Simulation summary

CdZn₂Se₃ [Cc] was studied in DFT (PBE), where its crystallographic density D_x equals 5.210 g cm⁻³, its average nearest-neighbor distance equals 2.513 Å, its lattice constant a equals 7.205 Å, its lattice parameter b equals 12.52 Å, its unit-cell edge length c equals 7.188 Å and its conventional-cell β equals 109.2 °.